Calculated properties

* NbNi2Al in P63/mmc, neutral Al vacancy, 32-atom cell: r²SCAN+rVV10 N(E) within ~0.4 eV of E<sub>F</sub> 0.586 states/eV per atom
* W<sub>3</sub>UN<sub>8</sub> in Pm-3m, no. 221: r2SCAN N(E) within ~0.4 eV of E<sub>F</sub> 0.512 states/eV per atom
* BaSi<sub>2</sub> in P6/mmm, no. 191, Rb incorporated on the Ba sublattice, 1 in 12: OFR2 N(E) within ~0.4 eV of E<sub>F</sub> 0.527 states/eV per atom
* lacunar spinel GaMo<sub>4</sub>S<sub>8</sub> in F-43m, no. 216: r2SCAN N(E) within ~0.4 eV of E<sub>F</sub> 0.439 states/eV per atom, spin polarization near E<sub>F</sub> -29.15 %, largest on-site spin moment 0.191 μB
* MoTi<sub>5</sub> in P-1, no. 2, neutral Ti vacancy defect (13-fold site), 36-atom cell: PBEsol N(E) within ~0.4 eV of E<sub>F</sub> 1.325 states/eV per atom
* SnHgCu<sub>2</sub>Se<sub>2</sub>Te<sub>2</sub> in C2, no. 5, Br incorporated on the Se sublattice, 1 in 8: HSE06 N(E) within ~0.4 eV of E<sub>F</sub> 0.097 states/eV per atom
* CoPtO<sub>2</sub> delafossite, Ca incorporated on the Pt sublattice, 7.69% Ca: mBEEF N(E) within ~0.4 eV of E<sub>F</sub> 0.141 states/eV per atom
* Zr<sub>8</sub>N<sub>2</sub>O<sub>3</sub> in C2/m, no. 12: HSE06 N(E) within ~0.4 eV of E<sub>F</sub> 0.286 states/eV per atom
* A15 Mo3Al in Pm-3n, Co substituting for Mo, 16.7% Co: TM N(E) within ~0.4 eV of E<sub>F</sub> 0.669 states/eV per atom, spin polarization near E<sub>F</sub> 2.07 %, total magnetic moment per cell 1.165 μB, largest on-site spin moment 1.017 μB
* Ba2ZrRuO6 in I4/mmm, H substituting for O, 1 in 18: HSE06 N(E) within ~0.4 eV of E<sub>F</sub> 0.014 states/eV per atom, total magnetic moment per cell 5 μB, largest on-site spin moment 1.279 μB
* Ag3Au in Pmmn: r2SCAN N(E) within ~0.4 eV of E<sub>F</sub> 0.263 states/eV per atom
* AlCu<sub>5</sub>Ag<sub>6</sub> in Amm2, no. 38, neutral Cu vacancy defect (next to 4 Ag, 2 Al and 6 Cu), 36-atom cell: r²SCAN+D4 N(E) within ~0.4 eV of E<sub>F</sub> 0.300 states/eV per atom
* AuTi<sub>4</sub>SiN<sub>2</sub> in P-6m2, no. 187, neutral Si antisite on the Au site, 32-atom cell: r2SCAN N(E) within ~0.4 eV of E<sub>F</sub> 0.511 states/eV per atom
* ordered ZrIn<sub>0.5</sub>Al<sub>0.5</sub> in I-4m2, no. 119: PBEsol N(E) within ~0.4 eV of E<sub>F</sub> 0.639 states/eV per atom
* Zr3Pd4Sb4 in P1, neutral Pd vacancy (site 3 of 4), 33-atom cell: LDA N(E) within ~0.4 eV of E<sub>F</sub> 0.382 states/eV per atom
* PdPtSi in Pnma, no. 62, Au incorporated on the Pd sublattice, 1 in 8: r²SCAN+rVV10 N(E) within ~0.4 eV of E<sub>F</sub> 0.173 states/eV per atom
* RhBa<sub>2</sub> in P-3m1, no. 164, neutral H interstitial, 36-atom cell: PBEsol N(E) within ~0.4 eV of E<sub>F</sub> 0.619 states/eV per atom
* ordered Mg<sub>0.75</sub>Zn<sub>0.25</sub>Pt in C2/m, no. 12, Ca incorporated on the Mg sublattice (next to 8 Pt and 4 Zn), 1 in 12: LDA N(E) within ~0.4 eV of E<sub>F</sub> 0.244 states/eV per atom
* Pd<sub>6</sub>S in P-31c, no. 163, neutral Pd self-interstitial, 42-atom cell: PBEsol N(E) within ~0.4 eV of E<sub>F</sub> 0.694 states/eV per atom
* Ni<sub>2</sub>Pt<sub>2</sub>Co in I4mm, no. 107, Pb incorporated on the Pt sublattice (next to 4 Co, 4 Ni and 4 Pt), 1 in 10: SOGGA11 N(E) within ~0.4 eV of E<sub>F</sub> 1.421 states/eV per atom, spin polarization near E<sub>F</sub> -44.07 %, total magnetic moment per cell 16.66 μB, largest on-site spin moment 1.799 μB
* ZrCrNi4 in F-43m, neutral Ni-on-Cr antisite, 24-atom cell: HSEsol (remark: not the ground state) N(E) within ~0.4 eV of E<sub>F</sub> 0.419 states/eV per atom, spin polarization near E<sub>F</sub> -13.72 %, total magnetic moment per cell 19.37 μB, largest on-site spin moment 3.816 μB
* Zr<sub>8</sub>C<sub>4</sub>N in R-3m, no. 166: HSE06 (remark: doubtful: the average over energy may be far from the value at the Fermi level itself, and can even change the other way) N(E) within ~0.4 eV of E<sub>F</sub> 0.269 states/eV per atom
* MoTaN in P4/nmm, no. 129, Mn incorporated on the Ta sublattice, 1 in 8: r2SCAN N(E) within ~0.4 eV of E<sub>F</sub> 0.281 states/eV per atom, spin polarization near E<sub>F</sub> 10.26 %, total magnetic moment per cell 4.205 μB, largest on-site spin moment 3.980 μB
* ordered Ta<sub>0.5</sub>Nb<sub>0.5</sub>N in P-3m1, no. 164, neutral N vacancy defect, 36-atom cell: r²SCAN+rVV10 N(E) within ~0.4 eV of E<sub>F</sub> 0.358 states/eV per atom
* V<sub>8</sub>Ta<sub>3</sub>Ti in P3m1, no. 156, neutral vanadium vacancy defect (site 2 of 4), 36-atom cell: HSE06 N(E) within ~0.4 eV of E<sub>F</sub> 0.879 states/eV per atom
* Ni<sub>9</sub>PtCo<sub>2</sub> in P4/mmm, no. 123: PBEsol N(E) within ~0.4 eV of E<sub>F</sub> 1.397 states/eV per atom, spin polarization near E<sub>F</sub> -64.11 %, largest on-site spin moment 1.764 μB
* In<sub>3</sub>Ca in P6<sub>3</sub>/mmc, no. 194, neutral Ca vacancy defect, 24-atom cell: r2SCAN N(E) within ~0.4 eV of E<sub>F</sub> 0.510 states/eV per atom
* NbWRuCo5 in Pmm2: HSE06 N(E) within ~0.4 eV of E<sub>F</sub> 0.372 states/eV per atom
* MoTaS<sub>3</sub>Se in Cm, no. 8, I incorporated on the S sublattice (site 1 of 3), 1 in 18: rVV10 N(E) within ~0.4 eV of E<sub>F</sub> 0.475 states/eV per atom
* Zn<sub>2</sub>Ni<sub>9</sub>Co<sub>3</sub>Ru<sub>2</sub> in Fmm2, no. 42: r2SCAN N(E) within ~0.4 eV of E<sub>F</sub> 0.930 states/eV per atom, spin polarization near E<sub>F</sub> -22.90 %, largest on-site spin moment 1.813 μB
* Ga<sub>3</sub>Ir<sub>2</sub>Ti<sub>3</sub> in P-62m, no. 189: r2SCAN N(E) within ~0.4 eV of E<sub>F</sub> 0.419 states/eV per atom
* W<sub>3</sub>TaS<sub>5</sub>Se<sub>3</sub> in P3m1, no. 156: vdW-DF-cx N(E) within ~0.4 eV of E<sub>F</sub> 0.188 states/eV per atom